First-principles data

Q: What does r2SCAN meta-GGA give for C on As's site next to Sn on In's site in CuAu-I ordered InGaAs2 (P-4m2) (In and Ga in alternate (001) planes (the real alloy is mostly random), charge 0, Cs symmetry, atom: the defect's C, with 2 Ga, 1 Sn and 1 In as neighbours)?
A: The on-site IFC along the stiffest principal axis (rest of the lattice fixed) is 11.4 eV/Å², the self-force constant along the middle principal axis with the rest of the lattice frozen is 11.2 eV/Å² and the on-site force constant along the softest direction (all other atoms fixed) is 10.7 eV/Å².

Task: estimate the r2SCAN meta-GGA result for a nearest-neighbor Ag$_\text{Cd}$–Cl$_\text{Te}$ pair in zinc-blende CdTe (charge 0, C3v symmetry, atom: the defect's Cl, with 3 Cd as neighbours).
Answer: on-site IFC along the stiffest principal axis (rest of the lattice fixed) 2.34 eV/Å², self-force constant along the middle principal axis with the rest of the lattice frozen 2.28 eV/Å² and on-site force constant along the softest direction (all other atoms fixed) 1.12 eV/Å²

Task: estimate the r2SCAN meta-GGA result for a nearest-neighbor Be$_\text{B}$–H$_\text{i}$ pair in hexagonal BN (at the measured lattice, charge 0, Cs symmetry, atom: the defect's H, with 1 N as neighbours).
Answer: on-site IFC along the stiffest principal axis (rest of the lattice fixed) 37.9 eV/Å², self-force constant along the middle principal axis with the rest of the lattice frozen 4.27 eV/Å², on-site force constant along the softest direction (all other atoms fixed) 2.75 eV/Å² and harmonic zero-point energy difference (H minus D) 90 meV

Task: estimate the r2SCAN meta-GGA result for a nearest-neighbor Cl$_\text{Te}$–P$_\text{Te}$ pair in sphalerite TeZn (charge 0, Cs symmetry, atom: the defect's Cl, with 3 Zn as neighbours).
Answer: on-site IFC along the stiffest principal axis (rest of the lattice fixed) 2.22 eV/Å², self-force constant along the middle principal axis with the rest of the lattice frozen 1.96 eV/Å² and on-site force constant along the softest direction (all other atoms fixed) 1.55 eV/Å²

Task: estimate the r2SCAN meta-GGA result for a nearest-neighbor C$_\text{Si}$–N$_\text{C}$ pair in 3C-CSi (3C polytype, charge 0, C3v symmetry, atom: the defect's C, with 3 C as neighbours).
Answer: on-site IFC along the stiffest principal axis (rest of the lattice fixed) 27.1 eV/Å², self-force constant along the middle principal axis with the rest of the lattice frozen 26.9 eV/Å² and on-site force constant along the softest direction (all other atoms fixed) 10.6 eV/Å²

Task: estimate the r2SCAN meta-GGA result for a nearest-neighbor C$_\text{As}$–H$_\text{i}$ pair in cubic AsB (F$\bar{4}$3m, no. 216) (charge -1, C3v symmetry, atom: the defect's C, with 3 B and 1 H as neighbours) (remark: further local modes may be missing).
Answer: on-site IFC along the stiffest principal axis (rest of the lattice fixed) 23.2 eV/Å², self-force constant along the middle principal axis with the rest of the lattice frozen 23.2 eV/Å² and on-site force constant along the softest direction (all other atoms fixed) 10.0 eV/Å²

Task: estimate the r2SCAN meta-GGA result for interstitial F next to interstitial O in diamond-cubic Ge (Fd-3m) (at the measured lattice, charge -1, Cs symmetry, atom: the defect's O, with 2 Ge as neighbours) (remark: the cell may be too small).
Answer: on-site IFC along the stiffest principal axis (rest of the lattice fixed) 35.8 eV/Å², self-force constant along the middle principal axis with the rest of the lattice frozen 10.2 eV/Å² and on-site force constant along the softest direction (all other atoms fixed) 0.87 eV/Å²

Task: estimate the r2SCAN meta-GGA result for a nearest-neighbor Al$_\text{Y}$–Al$_\text{Y}$ pair in cubic O$_3$Y$_2$ (Ia$\bar{3}$, no. 206) (charge 0, C1 symmetry, atom: the defect's Al with the longer distance to its nearest O, with 5 O as neighbours) (remark: the structure may be metastable in r2SCAN).
Answer: on-site IFC along the stiffest principal axis (rest of the lattice fixed) 18.8 eV/Å², self-force constant along the middle principal axis with the rest of the lattice frozen 15.8 eV/Å² and on-site force constant along the softest direction (all other atoms fixed) 9.57 eV/Å²

Task: estimate the r2SCAN meta-GGA result for N on O's site next to interstitial Cu in α-Al2O3 (R-3c) (charge 0, C1 symmetry, atom: the defect's N, with 4 Al and 1 Cu as neighbours).
Answer: on-site IFC along the stiffest principal axis (rest of the lattice fixed) 33.6 eV/Å², self-force constant along the middle principal axis with the rest of the lattice frozen 26.6 eV/Å² and on-site force constant along the softest direction (all other atoms fixed) 18.0 eV/Å²

Q: What does r2SCAN meta-GGA give for a nearest-neighbor Be$_\text{Al}$–Ge$_\text{Al}$ pair in wurtzite AlN (P6$_3$mc, no. 186) (charge +1, C1 symmetry, atom: the defect's Be, with 3 N as neighbours)?
A: The on-site IFC along the stiffest principal axis (rest of the lattice fixed) is 15.0 eV/Å², the self-force constant along the middle principal axis with the rest of the lattice frozen is 12.0 eV/Å² and the on-site force constant along the softest direction (all other atoms fixed) is 6.54 eV/Å².

Task: estimate the r2SCAN meta-GGA result for a nearest-neighbor Be$_\text{Ga}$–S$_\text{As}$ pair in zinc-blende AsGa (F$\bar{4}$3m, no. 216) (charge 0, C3v symmetry, atom: the defect's S, with 1 Be and 3 Ga as neighbours).
Answer: on-site IFC along the stiffest principal axis (rest of the lattice fixed) 6.92 eV/Å², self-force constant along the middle principal axis with the rest of the lattice frozen 6.91 eV/Å² and on-site force constant along the softest direction (all other atoms fixed) 5.92 eV/Å²